a mean-field microkinetic model on optB88-vdW//rev-vdW-DF2 (worse than guessing on published processes) predicts that Mo deposition on Mo(110) by thermal ALD (first pulse Mo((CH3)3CN)2(N(CH3)2)2, second pulse HCOOH) (doses: 10 Pa for 2 s then 100 Pa for 10 s, with 5 s purges) (remark: this model missed its lab check; the model has no sink for the precursor's carbon, so any that stays limits growth; saturation is unsure, as dense layers rebuild the surface; no growth of Mo, with solid MoO2 favoured; that may be false, as this functional puts deposition too far uphill; not yet steady) has a net areal density of Mo atoms added per cycle at 200 °C of 0.0058 atoms/nm².
a mean-field microkinetic model on rev-vdW-DF2 (worse than guessing on published processes) predicts that thermally activated (plasma-free) ALD of Mo3Si on Mo3Si(110) with Si termination, half-cycles in the order MoOCl4, SiH3N(CH3)2 (doses: 10 Pa for 2 s then 100 Pa for 10 s, with 5 s purges) (remark: this model missed its lab check; some by-products' volatility is assumed; saturation is unsure, as dense layers rebuild the surface; no growth of Mo3Si, with solid C favoured; that may be false, as this functional puts deposition too far uphill; the amount may depend on the film's assumed reach) has a net areal density of Mo atoms added per cycle at 100 °C of 0.00 atoms/nm², a net areal density of Si atoms added per cycle at 100 °C of 0.00 atoms/nm², a net areal density of Mo atoms added per cycle at 200 °C of 0.00 atoms/nm² and a net areal density of Si atoms added per cycle at 200 °C of 0.00 atoms/nm².
a mean-field microkinetic model on rev-vdW-DF2 (worse than guessing on published processes) gives thermal ABC-type ALD of MoSi2 (A = MoO2Br2, B = SiCl4, C = H2) on Si-terminated tetragonal MoSi2(112) (doses: 10 Pa for 2 s then 100 Pa for 10 s then 100 Pa for 10 s, with 5 s purges) (remark: this model missed its lab check; some by-products' volatility is assumed; saturation is unsure, as dense layers rebuild the surface; no growth of MoSi2, with solid SiO2 favoured; that may be false, as this functional puts deposition too far uphill; not yet steady) a net areal density of Mo atoms added per cycle at 400 °C of 0.0057 atoms/nm² and a net areal density of Si atoms added per cycle at 400 °C of 0.025 atoms/nm².